Simulation summary

Experimentally, AgNbO3 (phase not stated) has a density of 6.8 g/cm³ (theoretical (X-ray) density). Within r2SCAN, AgNbO₃ (silver niobate) (space group I4₁) is found to have a calculated density of 5.29 g cm⁻³, an energy relative to competing phases of 143 meV per atom and a cohesive energy E_c of 5.52 eV/atom.

YHf3N3 (space group Pnnm) was studied in r2SCAN, where its calculated density equals 11.31 g cm⁻³, its energy relative to competing phases equals 35 meV per atom, its cohesive energy E_c equals 7.05 eV/atom and its density of states at the Fermi energy equals 0.33 per eV per atom.

Cd₄AlPTe₄ (space group P3) was studied in r²SCAN+rVV10, where its calculated density equals 5.39 g cm⁻³, its energy relative to competing phases equals 56 meV per atom and its cohesive energy E_c equals 2.77 eV/atom.

Within r2SCAN, ScIn₃O₆ (space group P1) is found to have a calculated density of 6.29 g cm⁻³, an energy relative to competing phases of 14 meV per atom and a cohesive energy E_c of 5.17 eV/atom.

Ag2TeO2 (space group P-3m1) was studied in r²SCAN+rVV10, where its calculated density equals 6.32 g cm⁻³, its energy relative to competing phases equals 243 meV per atom and its cohesive energy E_c equals 3.34 eV/atom.

Li₂Zn₃P₂H₂ (space group P3̄m1) was studied in r2SCAN, where its calculated density equals 2.93 g cm⁻³, its energy relative to competing phases equals 38 meV per atom, its cohesive energy E_c equals 2.51 eV/atom and its density of states at the Fermi energy equals 0.04 per eV per atom.

Within r2SCAN, SrSnC (space group Immm) is found to have a calculated density of 4.82 g cm⁻³, an energy relative to competing phases of 12 meV per atom, a cohesive energy E_c of 4.74 eV/atom and a density of states at the Fermi energy of 0.25 per eV per atom.

Measurements on AgSbS2 (miargyrite, C2/c) find a density of 5.29 g/cm³ (calculated from X-ray cell). Within r2SCAN, AgSbS2 (space group P4122) is found to have a calculated density of 5.45 g cm⁻³, an energy relative to competing phases of 30 meV per atom and a cohesive energy E_c of 3.06 eV/atom.

Na2SnIrO6 (space group P21/c) was studied in r2SCAN, where its calculated density equals 6.64 g cm⁻³, its energy relative to competing phases equals 55 meV per atom and its cohesive energy E_c equals 4.36 eV/atom.

AlHTe (space group C2) was studied in r²SCAN+rVV10, where its calculated density equals 4.11 g cm⁻³, its energy relative to competing phases equals 14 meV per atom and its cohesive energy E_c equals 3.17 eV/atom.

Within r2SCAN, NbV₄CrAu₂ (space group P4̄m2) is found to have a calculated density of 10.13 g cm⁻³, an energy relative to competing phases of 60 meV per atom, a cohesive energy E_c of 4.49 eV/atom and a density of states at the Fermi energy of 0.74 per eV per atom.

Within r²SCAN+rVV10, Cu₂Sn₃SiN₄ (space group P4̄2₁m) is found to have a calculated density of 5.21 g cm⁻³, an energy relative to competing phases of 119 meV per atom, a cohesive energy E_c of 4.48 eV/atom and a density of states at the Fermi energy of 0.19 per eV per atom.

ZnWO₃ (space group Fddd) was studied in r²SCAN+U, where its calculated density equals 8.33 g cm⁻³ and its energy relative to competing phases equals 94 meV per atom.

Bi2PtO6 (space group P312) was studied in r²SCAN+rVV10, where its calculated density equals 9.47 g cm⁻³, its energy relative to competing phases equals 63 meV per atom and its cohesive energy E_c equals 4.14 eV/atom.

Sr3O2(SO4) (space group P-1) was studied in r2SCAN, where its calculated density equals 4.09 g cm⁻³, its energy relative to competing phases equals 42 meV per atom and its cohesive energy E_c equals 5.14 eV/atom.

Within r²SCAN+U, Co₂FeOsO₆ (space group R3) is found to have a calculated density of 7.29 g cm⁻³ and an energy relative to competing phases of 21 meV per atom.

Within r2SCAN, Ta₉B₁₆N₂₅ (space group P3) is found to have a calculated density of 9.11 g cm⁻³, a cohesive energy E_c of 6.91 eV/atom and a density of states at the Fermi energy of 0.093 per eV per atom.

Within PBEsol, TiCr₂Ga (space group Fm3̄m) is found to have a calculated density of 6.86 g cm⁻³, an energy relative to competing phases of 260 meV per atom and a density of states at the Fermi energy of 1.82 per eV per atom.

AgSi₃As₅ (space group P2₁/c) was studied in r²SCAN+rVV10, where its calculated density equals 4.67 g cm⁻³, its energy relative to competing phases equals 59 meV per atom, its cohesive energy E_c equals 3.69 eV/atom and its density of states at the Fermi energy equals 0.10 per eV per atom.

Within r2SCAN, PrZn₃MnN₄ (space group P1) is found to have a calculated density of 6.66 g cm⁻³.

Within r²SCAN+U, FeScTaO₅ (space group Cmc2₁) is found to have a calculated density of 5.81 g cm⁻³ and an energy relative to competing phases of 36 meV per atom.

Within r²SCAN+rVV10, ZrWO5 (space group Cc) is found to have a calculated density of 6.91 g cm⁻³, an energy relative to competing phases of 86 meV per atom and a cohesive energy E_c of 6.97 eV/atom.

YAg2ScO4 (space group Pbcm) was studied in r2SCAN, where its calculated density equals 5.69 g cm⁻³, its energy relative to competing phases equals 14 meV per atom and its cohesive energy E_c equals 5.63 eV/atom.

Within r2SCAN, Cu₄ZnO₃ (space group P6₃/mmc) is found to have a calculated density of 7.53 g cm⁻³, an energy relative to competing phases of 214 meV per atom, a cohesive energy E_c of 3.78 eV/atom and a density of states at the Fermi energy of 0.53 per eV per atom.

SrCu₂F₆ (space group P2₁/c) was studied in r²SCAN+rVV10, where its calculated density equals 4.89 g cm⁻³, its energy relative to competing phases equals 12 meV per atom and its cohesive energy E_c equals 4.39 eV/atom.

YGeRuO₆ (space group P3̄1c) was studied in r2SCAN, where its calculated density equals 5.58 g cm⁻³, its energy relative to competing phases equals -9 meV per atom and its cohesive energy E_c equals 5.64 eV/atom.

Measurements on BiNbO4 (phase not stated) find a density of 7.297 g/cm³ (from XRD lattice parameters). Within r2SCAN, BiNbO₄ (bismuth niobate) (space group Cc) is found to have a calculated density of 5.10 g cm⁻³ and a cohesive energy E_c of 5.53 eV/atom.

AgZnBSe3 (space group Cc) was studied in r²SCAN+rVV10, where its calculated density equals 5.96 g cm⁻³, its energy relative to competing phases equals 41 meV per atom and its cohesive energy E_c equals 3.56 eV/atom.

Ba₈CeSnIr₄O₂₄ (space group R3̄m) was studied in r2SCAN, where its calculated density equals 7.60 g cm⁻³, its energy relative to competing phases equals 9 meV per atom and its cohesive energy E_c equals 5.35 eV/atom.

AgGeSb₂ (space group I4̄2d) was studied in r2SCAN, where its calculated density equals 5.92 g cm⁻³, its cohesive energy E_c equals 2.80 eV/atom and its density of states at the Fermi energy equals 0.407 per eV per atom.

Within r2SCAN, Mn₂Sn₃Si₄ (space group I4/mmm) is found to have a calculated density of 6.09 g cm⁻³, an energy relative to competing phases of 150 meV per atom, a cohesive energy E_c of 3.89 eV/atom and a density of states at the Fermi energy of 0.24 per eV per atom.

Ca₂Y₃Co₅C₅ (space group P4̄) was studied in r2SCAN, where its calculated density equals 4.97 g cm⁻³, its cohesive energy E_c equals 5.41 eV/atom and its density of states at the Fermi energy equals 0.572 per eV per atom.